Computed values

HfSi (space group F-43m) / r²SCAN / energy of formation: 0.47 eV/atom; vs measured: HfSi (Pnma): formation enthalpy = -34 kcal/mol, or -0.737 eV/atom (298 K, listed as formation energy)
CaC4O4 (space group I41/amd) / SCAN (remark: doubtful: it includes the strain energy of another functional's geometry) / energy of formation: -1.30 eV/atom
trigonal Mg1 O6 Sc2 Sn1 (space group P3̄m1) / rev-vdW-DF2 / energy of formation: -2.81 eV/atom
monoclinic Cr1 Cs1 S7 Sb2 (space group C2) / GGA-PBEsol / energy of formation: -0.38 eV/atom
triclinic Cu2 Hg1 S2 Se2 Sn1 (space group P1) / LDA (remark: doubtful: it includes the strain energy of another functional's geometry) / energy of formation: -0.31 eV/atom
orthorhombic As1 Mn3 (space group Cmcm) / MS-PBEl (remark: not the ground state; doubtful: it includes the strain energy of another functional's geometry) / energy of formation: -0.05 eV/atom
tetragonal As3 Pb1 Pd4 Sr2 (space group P4̄m2) / GGA-PBEsol / energy of formation: -0.70 eV/atom
triclinic As3 Fe4 P1 Se4 (space group P1̄), P1̄ configuration, 50% heteroatomic pairs / MACE-MPA-0 (machine-learned potential) / energy of formation: -0.33 eV/atom
orthorhombic Hf1 Ir1 Ni1 (space group Cmcm) / GGA-PBEsol / energy of formation: -0.65 eV/atom
monoclinic Ba1 O8 V3 (space group P2₁/m) / r²SCAN / energy of formation: -2.83 eV/atom
hexagonal Pd2 S1 (space group P6₃/mmc) / RPA@r2SCAN / energy of formation: -0.17 eV/atom
orthorhombic Hf2 Si4 Ta1 W4 Zr1 (space group Amm2) / r²SCAN / energy of formation: -0.41 eV/atom